Simulation summary

r2SCAN predicts that LiB3O2N2 (P-4m2, tetragonal) has a shear modulus of 161 GPa and a Young's modulus of 399 GPa. r2SCAN gives Co4Rh5Be3 (P4/mmm) a shear modulus of 101 GPa and a Young's modulus of 263 GPa. r2SCAN gives MgMo3O6 (Cm) a shear modulus of 54 GPa and a Young's modulus of 139 GPa. r2SCAN+U predicts that MnSi2B2O8 (Pnma, orthorhombic) has a shear modulus of 56 GPa and a Young's modulus of 143 GPa. r2SCAN gives Re3Fe4Pd (P-6m2, hexagonal) a shear modulus of 92 GPa and a Young's modulus of 242 GPa. PBEsol gives TiFe2GaC2 (P63/mmc, hexagonal) a shear modulus of 76 GPa and a Young's modulus of 204 GPa. r2SCAN predicts that Li6Sb2O7 (P1, triclinic) has a shear modulus of 41 GPa and a Young's modulus of 102 GPa. r2SCAN+rVV10 gives CsCuPo3Se (P212121, orthorhombic) a shear modulus of 9 GPa and a Young's modulus of 23 GPa.